Calculations on zinc-blende CuI with DFT (PBE) yield an a-axis length of 6.109 Å, a volumetric mass density of 5.547 g/cm3, a nearest-neighbor distance averaged over all atoms of 2.645 Å, a minimum first-shell coordination distance d_min of I of 2.645 Å and a longest I–neighbour distance in the first coordination sphere of 2.645 Å. Measurements on CuI (F-43m) find a = 6.09 Å (300 K) and a density of 5.653 g/cm³ (288 K).
Calculations on Ge1 Pt2 Si1 Ti2 in No. 160 (+2% isotropic strain within the (112̄0) plane) with DFT (PBEsol) yield an a-axis length of 4.201 Å, a lattice constant c of 20.79 Å, a volumetric mass density of 9.376 g/cm3, a nearest-neighbor distance averaged over all atoms of 2.544 Å, a minimum first-shell coordination distance d_min of Pt of 2.531 Å and a longest Pt–neighbour distance in the first coordination sphere of 2.636 Å.
Calculations on Cr1 Mn4 O8 in No. 12 with PBE+U yield an a-axis length of 10.47 Å, a cell parameter along the b axis of 5.836 Å, a lattice constant c of 6.196 Å and a β (conventional cell) of 123.5 deg.
With DFT (PBEsol), we obtain for Ge1 O8 Si1 Sn2 in No. 47 an a-axis length of 3.009 Å, a cell parameter along the b axis of 6.415 Å, a lattice constant c of 6.536 Å, a volumetric mass density of 6.136 g/cm3, a nearest-neighbor distance averaged over all atoms of 1.906 Å and a minimum first-shell coordination distance d_min of Si of 1.805 Å.
Calculations on Si1 Sn1 in No. 8 with DFT (PBEsol) yield an a-axis length of 16.73 Å, a cell parameter along the b axis of 4.561 Å, a lattice constant c of 8.678 Å, a volumetric mass density of 5.761 g/cm3, a nearest-neighbor distance averaged over all atoms of 2.659 Å and a β (conventional cell) of 116.5 deg.
With DFT (PBE), we obtain for Ba1 O3 Zr1 in No. 140 an a-axis length of 5.990 Å, a lattice constant c of 8.473 Å, a volumetric mass density of 6.042 g/cm3 and a nearest-neighbor distance averaged over all atoms of 2.288 Å. Experimentally, Ba1 O3 Zr1 (perovskite type, Pm-3m) has a density of 6.232 g/cm³ (X-ray cell volume).
Calculations on C1 Si1 in No. 194 (at p = 8 GPa) with rev-vdW-DF2 yield an a-axis length of 3.068 Å, a lattice constant c of 6.137 Å, a volumetric mass density of 2.661 g/cm3, a nearest-neighbor distance averaged over all atoms of 1.771 Å, a minimum first-shell coordination distance d_min of Si of 1.771 Å and a longest Si–neighbour distance in the first coordination sphere of 1.771 Å. Experimentally, C1 Si1 (phase not stated) at ambient pressure has a density of 3.17 g/cm³ (298 K, synthetic).
Calculations on TiAl in P-6m2 (at 12 GPa) with DFT (PBEsol) yield an a-axis length of 2.748 Å, a lattice constant c of 4.516 Å, a volumetric mass density of 4.208 g/cm3, a nearest-neighbor distance averaged over all atoms of 2.748 Å, a minimum first-shell coordination distance d_min of Ti of 2.748 Å and a longest Ti–neighbour distance in the first coordination sphere of 2.760 Å. Experiment gives TiAl (P4/mmm) at ambient pressure a density of 3.91 g/cm³.